First-principles data

compound  symmetry  system  functional  remark  result
clean TiN(100) slab  -  C atom (bonded to 3 H and C; one of 4 alike) of intact adsorbed Si(OEt)4, coverage 0.86 per nm²  r2SCAN+rVV10  -  bond distance R(C–H) 1.09 Å; length of the C–C bond 1.52 Å; height relative to the topmost heavy atom of the surface before adsorption 3.3 Å
hydroxylated α-Al$_2$O$_3$(1-102) surface with 4.1 nm⁻² terminal and 4.1 nm⁻² bridging OH  -  reaction O-H* + TiCl4 → O-TiCl3* + HCl (first ligand exchange), 1.22 nm² cell  rev-vdW-DF2//r2SCAN+rVV10  not checked against measurements  ΔE$_{ads}$ of the pre-reaction complex (negative when bound) -1.41 eV
single Pb atom adsorbed on monolayer 1T-HfS$_2$  -  -  PBEsol  the same calculation in r2SCAN+rVV10 missed its lab check on barriers  E$_d$ (hopping, easiest direction) 0.405 eV
elementary step CH$_2$CH(ad) → CH$_2$(ad) + CH(ad) on HfSi(210) terminated by Si atoms (axis order b < c < a)  -  -  rev-vdW-DF2  -  d$_{TS}$(C–C) of the breaking bond 2.29 Å; absolute value of the transition-state imaginary frequency, frozen slab 449 cm⁻¹; net charge on the adsorbate at the saddle point (Bader partitioning) -1.92 e; ZPVE correction to the forward barrier height -0.10 eV
amorphous In-Ga-Zn-O (In:Ga:Zn = 10:1:1)  -  O atom (bonded to 2 In and 1 Zn at 1.91 to 2.11 Å), defect-free, quenched sample 5  r2SCAN with semicore states  such values missed their lab check; a learned potential made the glass  oxygen-17 quadrupolar coupling C_Q 4.22 MHz
bare (0001) face of beta-Si$_3$N$_4$  -  F atom (bonded to C; F-C 1.30 Å; one of 2 alike) of intact adsorbed hexafluorobutadiene, coverage 0.67 per nm²  r2SCAN on r2SCAN+rVV10 geometries  the surface is metastable, as it has a lower form; at best metastable, as a reacted form is lower; less sure, as electrons probably drifted into a level that the hole pulls down  atoms-in-molecules (AIM) charge on F with the core vacancy present and its charge counted 0.08 e; extra electrons in the adsorbate's Bader volumes with the core hole relative to the ground state (overestimate of charge transfer) 0.25
zinc-blende GaAs  F-43m  Mn on Ga's site, charge -1, spin 5/2, about Td symmetry, nucleus: As with 4 Ga at 2.44 to 2.45 Å, 6.2 Å from the atom with the most spin, mean of 12 alike  PBEsol on HSE06 geometries  -  quadrupole coupling constant e²qQ/h of ⁷⁵As -8.78 MHz; Voronoi atomic spin population ρ 0.010 electrons
Al diffusion along the coincidence interface of Cu(111) with Mo(110)  -  matched at 10:8 surface cells, rotated by 5.3°, Mo strained by 0.3% and -1.7%  r2SCAN  this method missed its lab check; an idealized interface  migration energy of the Al–vacancy pair on Cu sites along [-101] 0.92 eV; migration energy of the Al–vacancy pair on Cu sites along [1-21] 0.87 eV
gas-phase reaction Ga(iPr-amd) + H2O → Ga(OH) + HiPr-amd  -  iPr-amd: N,N'-diisopropylacetamidinato  transition-state theory on ωB97M-V//PBE0-D3(BJ)  not checked against measurements; the saddle lies below the separated products; the reactants first form a complex; the barrier from the reactants' complex may be much higher  log10(k′/s⁻¹), with k′ the pseudo-first-order rate constant at 100 Pa co-reactant and 300 °C 2.9; log10(k′/s⁻¹), with k′ the pseudo-first-order rate constant at 100 Pa co-reactant and 400 °C 2.7
Cu  Fm-3m  free-standing 1.14 nm thick (110) film, 9 atomic layers, with 5.5 N atoms/nm² adsorbed in an ordered layer on the top face, 300 K, current along [1-10], by projection on atomic spheres  r2SCAN  the adsorbed layer is unstable against desorbing as molecules  ballistic conductance fraction on the N adatoms 6.1 %; G$_{layer}$/G$_{total}$ (ballistic, layer 1 from the top) 10.6 %; G$_{layer}$/G$_{total}$ (ballistic, layer 2 from the top) 11.4 %; G$_{layer}$/G$_{total}$ (ballistic, layer 3 from the top) 9.2 %; G$_{layer}$/G$_{total}$ (ballistic, layer 4 from the top) 11.5 %; G$_{layer}$/G$_{total}$ (ballistic, layer 5 from the top) 10.6 %
Co(HSO$_4$)(H$_2$O)$_5$²⁺ (aq)  -  octahedral, singlet, ligand bound by 1 sulfuryl O, protonated at sulfuryl O; ligand, in any protonation state: sulfate  B3LYP-D4/C-PCM with no outer waters  -  distance from the most positive H to its bonded O atom 0.977 Å; zero-point energy correction 424.3 kJ/mol; CN of Co 6
α-cristobalite SiO$_2$(101) surface with 4.9 single silanol groups per nm²  -  band of the rock of CH3 bonded to Si (mixed with the antisymmetric Si-C stretch of CH3 bonded to Si; the 2nd highest in wavenumber of 3 such; 2 modes per cell) at the reacting site before the step O-SiMe3* + MoO2Cl2 → O-MoO2Cl* + SiMe3Cl (earlier: SiMe3(NMe2) binds at O-H and loses NMe2 as HNMe2), 1.6 nm² cell  PBEsol  not checked against measurements; rough, from few k-points  IR intensity per cell summed over both in-plane directions 86 km/mol